According to r2SCAN, InAs (F-43m) with Ti on 3.12% of the In sites (5.6×10²⁰ cm⁻³) (periodic array of neutral dopants, at the undoped r2SCAN+rVV10 lattice, site symmetry -42m, no spin-orbit coupling) (remark: not checked against measurements; another form is close in energy, and other methods may prefer it) has a share of the conduction band edge on Ti of 0.5 % and a spin splitting of the conduction band edge (minority minus majority) of 0.008 eV.